{"compound": "Pt3CrO8", "space_group": "P63mc", "method": "hybrid DFT (HSE06)", "calculated band gap [eV]": 0.84}